crystal	system	functional	remark	result
(101)-oriented alpha-cristobalite SiO₂ with 4.9 Q3 Si-OH surface sites per nm²	band of the bend of OH bonded to Hf and Si (one mode per cell) at the reacting site after the step O-H* + HfBr4 → O-HfBr3* + HBr, 1.6 nm² cell	r2SCAN+rVV10	not checked against measurements; the product may have lower forms	surface-normal component of the infrared intensity per cell 130 km/mol
Si0.5Ge0.5(100), with OH on each dimer's Si and H on its Ge, on alternate sides of the row	reaction Ge-H* + BuSH → Ge-SBu* + H2 (BuSH = butanethiol), 1.22 nm² cell, gas at 10 Pa	transition-state theory on rev-vdW-DF2//r2SCAN+rVV10	this method missed its lab check on sticking probabilities; one random arrangement of the alloy; with estimated vibrations	log10 of the net rate per site in s⁻¹ at 150 °C, for this reaction in the absence of competing ones -11.5; log10 of the net rate per site in s⁻¹ at 250 °C, for this reaction in the absence of competing ones -9.5; log10 of the net rate per site in s⁻¹ at 350 °C, for this reaction in the absence of competing ones -8.1; log10 of the net rate per site in s⁻¹ at 450 °C, for this reaction in the absence of competing ones -7.1
a single Mo adatom at a B step (with a triangular microfacet) of Pt(111)	-	transition-state theory on r2SCAN+rVV10 with PBEsol's prefactor	this method missed its lab check on barriers; the adatom is metastable, as it's lower once it enters or rearranges the surface; the slab's magnetism may be an artefact	hop frequency per pathway on the terrace at 25 °C 4.4e+06 s⁻¹; hop frequency per pathway on the terrace at 100 °C 7.3e+07 s⁻¹; hop frequency per pathway on the terrace at 250 °C 1.8e+09 s⁻¹; hop frequency per pathway on the terrace at 400 °C 1.1e+10 s⁻¹
OH/4H-SiC(0001) (1 OH per surface Si site)	etch step (*C)3Si(OH) + HBr(g) → (*C)2SiBr(OH) + *CH (HBr breaking the Si-C back bond), 0.98 nm² cell	transition-state theory on r2SCAN+rVV10	this method missed its lab check on barriers; on the hexagonally stacked one of this polytype's two terraces	base-10 logarithm of the reaction rate in s⁻¹ per unoccupied site, starting from the gaseous reactant at 1 Torr and 25 °C -56.4; base-10 logarithm of the reaction rate in s⁻¹ per unoccupied site, starting from the gaseous reactant at 1 Torr and 250 °C -31.4; base-10 logarithm of the reaction rate in s⁻¹ per unoccupied site, starting from the gaseous reactant at 1 Torr and 600 °C -18.0; base-10 logarithm of the first-order rate constant in s⁻¹ for reaction of the adsorbed reactant at 25 °C -51.4; base-10 logarithm of the first-order rate constant in s⁻¹ for reaction of the adsorbed reactant at 250 °C -24.3; base-10 logarithm of the first-order rate constant in s⁻¹ for reaction of the adsorbed reactant at 600 °C -10.0